r2SCAN+rVV10 predicts that rhombohedral In6WO12(12-3-1) grown on hexagonal MoTe2(0001), lattice match 2 has a work of separation (WoS) of 0.516 J/m2, a shortest interatomic distance across the interface of 3.13 angstrom and an interface dipole Δ of 0.565 eV.

r2SCAN+rVV10 predicts that Fddd TiSi2(111) on P42/mnm SnO2(100), fit 2 has a shortest interatomic distance across the interface of 1.62 angstrom and an interface dipole Δ of -1.57 eV.

r2SCAN+rVV10 gives P4/mmm TiAl(101) on Fm-3m Cu(111), fit 3 a work of separation (WoS) of 3.45 J/m2, a shortest interatomic distance across the interface of 2.40 angstrom and a ΔΦ (TiAl relative to Cu) of -0.600 eV.

r2SCAN+rVV10 with HSE06 band edges gives orthorhombic InPO4(011) on top of cubic ZnS(100) a valence band offset (InPO4 relative to ZnS) of -1.51 eV and a conduction band offset (InPO4 relative to ZnS) of -0.383 eV.

r2SCAN+rVV10 predicts that the graphite–1L PtSe2 interface has an unrelaxed W_sep of 0.303 J/m2, an interface distance d of 3.45 angstrom, a WF of the contact of 4.32 eV and a vacuum level shift on adding the 2D layer of 0.325 eV.

HSE06 + SOC predicts that a Si/SiSn (12.5% Sn) heterostructure (substrate: Si0.875Sn0.125(001)) has a valence band offset (Si relative to Si0.875Sn0.125) of -0.162 eV, a calculated band gap of Si of 0.708 eV and a calculated band gap of Si0.875Sn0.125 of 0.829 eV.

r2SCAN+rVV10 predicts that cubic TbHg(100) grown on tetragonal NbGa3(112) has a work of separation (WoS) of 2.93 J/m2, a shortest interatomic distance across the interface of 2.82 angstrom and a ΔΦ (TbHg relative to NbGa3) of -1.01 eV.

r²SCAN predicts that a Rh contact to BeTe(110) has an interface energy E_int of 0.573 J/m2.